Within r²SCAN, the Fe<sub>i</sub> defect in low quartz (SiO<sub>2</sub>) (spin-polarized, total moment 3 μB at charge state -1 and 2 μB at charge state -2, not the lowest-energy structure but a metastable one at charge state -2) (remark: such energies were too low in their lab check) is found to have an E<sub>abs</sub> for electron photoemission to the conduction band from q = -2 (vertical) of 1.77 eV and a classical (Franck-Condon) emission energy for radiative hole capture at charge -2 of 4.84 eV.
removal of one neutral iodine atom from gaseous GeBrI<sub>2</sub>⁻ to leave GeBrI⁻ was studied in ωB97M-V//ωB97X-D3(BJ) (remark: not checked against measurements), where its energy of dissociation at 0 K equals 2.93 eV.
An In atom (neighbours O at 2.06, 2.10, 2.15, 2.19 and 2.21 Å; nearest metal Ga at 2.99 Å; 2.48 Å from the defect) at an O vacancy (charge +1; the missing O was bonded to 1 In, 1 Ga and 1 Zn; nearest metals Zn at 1.7 Å, Ga at 2.1 Å, In at 2.5 Å, Ga at 3.2 Å and Ga at 3.5 Å) in amorphous InGaZnO4 (cooled at 270 K/ps) was studied in HSE06 on r²SCAN geometries (remark: not checked against measurements; a learned potential made the glass; this method's Ga and In couplings were 30 to 70% too small in two measured radicals; the isotropic part lacks core polarization; this form is never the stable one in HSE06), where its isotropic hyperfine constant A<sub>iso</sub> of ¹¹⁵In equals 81.0 MHz, its A<sub>min</sub>(¹¹⁵In) (hyperfine principal value of smallest magnitude) equals 69.0 MHz, its ¹¹⁵In hyperfine coupling tensor principal component (intermediate in magnitude) equals 69.0 MHz and its A<sub>max</sub>(¹¹⁵In) (hyperfine principal value of largest magnitude) equals 105 MHz.
Within RPBE//r²SCAN+rVV10, a full inhibitor layer of benzenethiol (bound by PhSH → C6H5S* + ½ H2) on pristine TiN(100) (grafting density 2.8 molecules/nm², 1.78 nm² simulation cell) (remark: r2SCAN+rVV10 missed its lab check on layers' densities and losses) is found to have a layer-averaged reaction energy per molecule of -0.24 eV and an adsorption reaction energy of the weakest-bound molecule in the layer (negative = exothermic) of -0.13 eV.
Within PBEsol ΔSCF on r²SCAN+rVV10 geometries, an I atom (bonded to 3 Ir of the surface; one of 2 alike) of reacted TiI4 (split into I2Ti (on Ir) and 2 × I (on Ir)) on Ir(111) (clean surface) (coverage 0.98 × 10¹⁴ cm⁻²) (remark: not checked against measurements; other products may be lower) is found to have a core-level I 3d5/2 binding-energy shift (relative to I bonded to Ti in gaseous titanium tetraiodide, after adding the adsorbate-free surface's work function) of -0.70 eV.
the gas-phase dissociative ionization e⁻ + ZnH(OMe) → ZnH⁺ + OCH3 + 2 e⁻ was studied in r²SCAN-D4//ωB97X-D3(BJ) (remark: not checked against measurements), where its E<sub>th</sub> (thermochemical, 0 K) equals 11.59 eV.
an As dangling bond (backed by one As, one Ga and one In) with added OH near the interface of Al2O3 on As-terminated In0.5Ga0.5As(001) (0.9 Å into the In0.5Ga0.5As from interface 1, the upper As-terminated (001) face of In0.5Ga0.5As against Al2O3) was studied in HSE (remark: one site in one model; the site was built around H, so may be tight; a lower structure may be missing; the passivant doesn't stay bonded at the defect; the defect moves or rebonds away from this site; not checked against measurements), where its OH binding energy (positive = bound) vs. the free radical, charge state -1 before and after equals 3.73 eV, its binding energy (positive if bound) relative to a free OH radical (Fermi level at mid-gap of In0.5Ga0.5As) equals 3.73 eV and its binding energy (positive if bound) relative to a free OH radical (Fermi level at the CBM of In0.5Ga0.5As) equals 3.76 eV.
a slab model of the antipolar orthorhombic Pbca Hf<sub>0.5</sub>Zr<sub>0.5</sub>O<sub>2</sub> (001) surface (free-standing, 6 cation layers) (indexed with a = 10.0 Å, b = 5.2 Å, c = 5.1 Å, alternating Hf/Zr planes, -1.5% in-plane biaxial strain, unpassivated) was studied in r²SCAN on r²SCAN+rVV10 geometries (remark: not checked against measurements), where its surface energy per unit area (mean of both faces, relative to the equally strained crystal) equals 1.85 J m-2, its energy with respect to strain-free monoclinic bulk (P21/c) equals 562.0 meV per cation, its relative energy of the identically strained bulk counterpart (unstrained monoclinic P21/c bulk taken as zero) equals 71.5 meV per cation and its magnitude of the vacuum potential step across the slab equals 0.00 eV.
rutile TiO2 ((101) film clamped to the lattice of SnO2, space group Pc, the ideal rutile cell's axes, single domain at 0 K and fixed strain) was studied in GGA-PBEsol (remark: the same calculation in r2SCAN+rVV10 missed its lab check; the cell is polar, so this may be a frozen ferroelectric's response; undoped rutile TiO2 comes out much too soft), where its average static dielectric constant equals 87.9, its out-of-plane ε(0) equals 186, its static ε<sub>r</sub> (E ∥ a) equals 75.2, its static relative permittivity along the b axis equals 41.0 and its static permittivity ε<sub>c</sub> equals 147.
a V_O + SH complex near the a-Al<sub>2</sub>O<sub>3</sub>/a-InGaZnO<sub>4</sub> interface (0.6 Å into the a-Al<sub>2</sub>O<sub>3</sub> from interface 1) was studied in HSE (remark: one site in one model; a lower structure may be missing; the passivant doesn't stay bonded at the defect; not checked against measurements), where its passivation reaction energy (negative if exothermic) exchanging atoms with orthorhombic S8 and H2 molecules (Fermi level at mid-gap of amorphous InGaZnO4) equals 0.83 eV and its passivation reaction energy at the midgap Fermi level of amorphous InGaZnO<sub>4</sub>, H<sub>2</sub>S consumed and 1/2 H<sub>2</sub> formed (negative if exothermic) equals 1.26 eV.
Pt adatom on free-standing monolayer 2H-MoS<sub>2</sub> was studied in HSE (remark: such sites, shapes and spins missed their lab check), where its net spin magnetic moment (q = +1) equals 1 μB, its nearest-neighbor Pt–S distance in charge state +1 equals 2.31 Å, its elevation of the platinum atom above the sheet's outer plane of atoms with charge +1 equals 1.26 Å, its Bader partial charge on the Pt atom, cell charge +1 equals 0.16 e, its net spin magnetic moment (q = 0) equals 0.0 μB and its nearest-neighbor Pt–S distance in charge state 0 equals 2.29 Å.
AlN in the wurtzite structure ((0001)-oriented film, -3% biaxial strain) was studied in G0W0@r²SCAN on r²SCAN+rVV10 geometries (remark: the same calculation in HSE06 missed its lab check), where its calculated energy gap equals 6.89 eV.